First-principles data

gaseous Os(CO)3
functional: PBE0-D3(BJ)
minimum Os-C distance from the central atom to a ligand: 1.805 Å
longest center-to-ligand Os-C distance: 1.913 Å
IAO charge on the central Os: 0.20 e
net atomic charge of the central osmium atom by Bader partitioning: 0.64 e